Computed values

Within DFT-HSE06, NbYP2 in R-3m, #166 is found to have a theoretical VBM–CBM gap of 0.0 eV. BiNiIn in F-43m, #216 was studied in HSEsol, where its theoretical VBM–CBM gap equals 0.0 eV.